crystal, case, functional, remark, result
vapor-phase oxidative addition (OA) step Co(CO)₃ + SiH₄ → CoH(SiH₃)(CO)₃, -, collision-limit rate theory on ωB97M-V//ωB97X-D3(BJ), "this method missed its lab check on rates; no saddle was found, and the real rate may be far lower; one step's saddle wasn't found in DFT; may be far slower at low pressure; the bond is only partly broken in the product", "log10 rate constant (upper bound, cm3 molecule-1 s-1, 100 °C, high-P limit) -9.4; log10 rate constant (upper bound, cm3 molecule-1 s-1, 200 °C, high-P limit) -9.3; log10 rate constant (upper bound, cm3 molecule-1 s-1, 300 °C, high-P limit) -9.3; log10 rate constant (upper bound, cm3 molecule-1 s-1, 400 °C, high-P limit) -9.4"
free pair of neutral boron and krypton atoms, "lowest electronic state found, relative to the separated-atom limit", scalar-relativistic LDA, not checked against measurements, V(r = 0.125 Å) 8565.8 eV; V(r = 0.15 Å) 6179.9 eV; V(r = 0.2 Å) 3546.8 eV; V(r = 0.25 Å) 2262.4 eV; V(r = 0.3 Å) 1555.3 eV; V(r = 0.35 Å) 1099.3 eV